- vacuum-separated Hf0.5Zr0.5O2 (011) slab containing 8 cation planes and constructed from the non-centrosymmetric orthorhombic structure (space group Pca2_1), -3% in-plane biaxial strain, no adsorbates, polar axis along [001], Hf and Zr on alternating planes: r2SCAN+rVV10 (remark: not checked against measurements; it may have no barrier to the lower form; only metastable) spacing between cation layers 1 and 2 (counted from the polarization's positive face) 1.929 Å, spacing between cation layers 2 and 3 (counted from the polarization's positive face) 1.798 Å, spacing between cation layers 3 and 4 (counted from the polarization's positive face) 1.814 Å, spacing between cation layers 4 and 5 (counted from the polarization's positive face) 1.871 Å, spacing between cation layers 5 and 6 (counted from the polarization's positive face) 1.797 Å, spacing between cation layers 6 and 7 (counted from the polarization's positive face) 1.983 Å
- free-standing rutile (P42/mnm) SnO2(110) slab with 6 cation layers, 2x1 slab supercell without adsorbates: r2SCAN+rVV10 (remark: not checked against measurements) spacing between cation layers 1 and 2 (counted from the surface, mean of both faces) 3.399 Å, spacing between cation layers 2 and 3 (counted from the surface, mean of both faces) 3.353 Å, spacing between cation layers 3 and 4 (counted from the surface, mean of both faces) 3.353 Å
- freestanding GeO2 thin film with (110) surfaces and 2 cation layers derived from the orthorhombic α-PbO2-type structure (Pbcn), indices based on a 4.3 × 5.3 × 4.8 Å unit cell, bare surfaces: r2SCAN+rVV10 (remark: not checked against measurements) spacing between cation layers 1 and 2 (counted from the surface, mean of both faces) 3.273 Å
- isolated slab of 4 cation layers cleaved from bulk brookite TiO2 parallel to (111), 4 adsorbed H2O per face per 74 Å² surface unit cell, indices based on a 9.2 × 5.4 × 5.1 Å unit cell: r2SCAN+rVV10 (remark: not checked against measurements) spacing between cation layers 1 and 2 (counted from the surface, mean of both faces) 3.470 Å, spacing between cation layers 2 and 3 (counted from the surface, mean of both faces) 3.449 Å
- (0001)-cut slab of B4 (wurtzite, P63mc) ZnO with 6 cationic layers and vacuum on both sides, 2×2 slab, positive and negative faces covered with NH2⁻ and H⁺, respectively, at 1 per 36 Å² each: r2SCAN+rVV10 (remark: not checked against measurements) spacing between cation layers 1 and 2 (counted from the polarization's positive face) 2.491 Å, spacing between cation layers 2 and 3 (counted from the polarization's positive face) 2.548 Å, spacing between cation layers 3 and 4 (counted from the polarization's positive face) 2.542 Å, spacing between cation layers 4 and 5 (counted from the polarization's positive face) 2.545 Å, spacing between cation layers 5 and 6 (counted from the polarization's positive face) 2.552 Å